Calculated properties

PET-OMAD-S (machine-learned potential) predicts that Y₄SiGeTe₂ in Imma (Imma-ordered, unlike-pair fraction 62%) has a speed of sound (shear waves, polycrystal) of 2.542 km/s and a Debye temperature from elastic constants of 282.4 K.

PBEsol gives MnIr4Ge6 in I-42m (on the lattice of MnCo4Ge6) a speed of sound (shear waves, polycrystal) of 2.437 km/s and a Debye temperature from elastic constants of 339.4 K.